Simulation summary

crystal  symmetry  functional  result
K4HfTe3Cl2  C2/m, no. 12  derived from perturbation theory for the dielectric response (r²SCAN)  highest principal index of refraction 2.36; largest principal component of the Born dynamical charge on hafnium 6.31 e
NaMgBi  Pnma  HSE06+D3  total magnetic moment per atom 0.00 μB per atom